DFT (r2SCAN) predicts that a substitutional silver impurity at the gallium site (AgGa) in InGaZnO4 [P2/m] (row-ordered Ga/Zn, charge state 0) has a Bader effective charge of an individual In atom at a distance of 3.7 Å from the defect center of 1.94 e, an average net Bader charge of 3 oxygen atoms at a distance of 4.0 Å from the defect centre of -1.30 e and a Bader effective charge of an individual O atom at a distance of 4.1 Å from the defect center of -1.30 e.